Computed values

1. Mg$_{4}$Mn$_{5}$(AsO$_{4}$)$_{6}$ (No. 14), element: Mg: r2SCAN+U mean binding energy of the Mg 6.78 eV per atom, mean voltage for removing all the Mg 3.39 V, swelling with the Mg, against the emptied crystal 14.1 %, energy above rivals with all the Mg removed 87 meV per atom, mean voltage of taking out all its Mg 3.39 V